DFT results

cubic Ca4S3O in No. 221; GGA-PBE (remark: doubtful: it includes the strain energy of another functional's geometry); energy of mixing from CaO and CaS in the Fm-3m structure 170.5 meV/atom